K2AuIBr4 in C2/m, monoclinic by vdW-DF-cx (remark: doubtful: it includes the strain energy of another functional's geometry) → energy of mixing from K2AuI5 and K2AuBr5 in the C2/m structure -3.294 meV/atom
K2AuI3Br2 in P-1, triclinic by GGA-PBEsol → energy of mixing from K2AuI5 and K2AuBr5 in the C2/m structure 0.123 meV/atom